DFT results

| crystal | system | functional | remark | O K-edge absorption cross section at the 1st of 3 peaks [Mb] | σ_abs at O K-edge peak 2 of 3 [Mb] | O K-edge absorption cross section at the 3rd of 3 peaks [Mb] |
|---|---|---|---|---|---|---|
| amorphous InGaZnO4 | O atom (neighbours Zn at 1.85 Å (which has 3 O), Ga at 1.92 Å (4 O), Zn at 2.14 Å (4 O), In at 2.41 Å (6 O); 1.92 Å from the defect) at an O vacancy (charge +2; the missing O was bonded to 1 Ga and 2 Zn; nearest metals Zn at 2.0 Å, Zn at 2.0 Å, Ga at 2.6 Å, Ga at 2.9 Å and In at 3.7 Å), 1 eV broadening, energy scale calibrated to ZnO's measured peak | r2SCAN with a full core hole | not checked against measurements; a learned potential made the glass; includes a lasting rearrangement of the glass | 1.21 | 0.72 | 0.65 |